* TiMoN$_2$ [No. 123]: HSEsol calculated E$_g$ 0.00 eV
* Pb3HgMgTe5 [R3m], +1.6% uniaxial strain along [0001]: PET-OMat-S (machine-learned potential) strain energy per atom 0.957 meV per atom, applied uniaxial stress (σ > 0 for tension) 0.695 GPa
* SnSi$_{11}$ [No. 8], -2.25% uniaxial deformation along [001]: DFT-PBE (remark: doubtful) m$_e$* 0.27 m_0
* ScLaBiFeO$_6$ [No. 146], +0.75% uniaxial deformation along [0001]: DFT-r2SCAN (remark: not the ground state) average transverse strain -0.124 %
* SnWS$_2$Se$_2$ [No. 187]: rev-vdW-DF2 heat of formation -0.33 eV/atom
* Pb$_3$AsPO$_8$ [No. 160], at 8 GPa: DFT (LDA) volumetric strain -6.557 %
* Ti3CN2 [P-3m1], +1.5% biaxial strain in the (11-20) plane, other dimensions held: PET-OMAD-S (machine-learned potential) strain energy per atom 8.167 meV per atom, average of the two in-plane principal stresses (tension taken as positive) 8.707 GPa
* Pb2SnS3 [P-3m1]: DFT-PBE single-crystal elastic constant C44 43.43 GPa, Poisson's ratio (Hill) 0.257, longitudinal sound velocity v$_l$ (polycrystalline) 3.771 km s⁻¹, S-wave velocity of the polycrystalline material 2.156 km s⁻¹, Debye temperature derived from elastic moduli 239.4 K
* KBaZrNbO$_6$ [No. 216], +1.6% equibiaxial strain in (001): DFT-PBEsol volumetric mass density 5.402 g/cm^3, nearest-neighbor distance averaged over all atoms 2.192 angstrom, shortest bond length from Ba to its first coordination sphere 2.906 angstrom, maximum distance from Ba to its first-shell neighbors 2.939 angstrom, (001) out-of-plane strain -0.699 %
* LiAgTaNbO$_6$ [No. 146], -1% uniaxial deformation along [1$\bar{1}$00]: DFT-PBEsol average transverse strain 0.290 %
* Mg3ZnO4 [Imm2], -2% uniaxial strain along [100]: DFT-PBE maximum distance from Mg to its first-shell neighbors 2.163 angstrom, average transverse strain 0.742 %
* RuCuAl2 [P4/mmm]: DFT-PBEsol V/N 13.1 Å³/atom